formula	symmetry	system	theory	remark	MLIP energy of adjacent coadsorbed H<sub>2</sub> fragments (MLIP-relaxed structures) [eV]
Ni11Ru11Al20Te2	P-4m2	(001) surface	PET-MAD, on structures that it relaxed and DFT didn't	on (001), next to Ni and Ru	0.35
YbRhGaGe(001)	Pnma, No. 62	-	PET-MAD, on structures that it relaxed and DFT didn't	on (001), nearest to Ga and Ge	-0.17